First-principles data

* PdAu2In (P4/mmm): PBEsol K0 156 GPa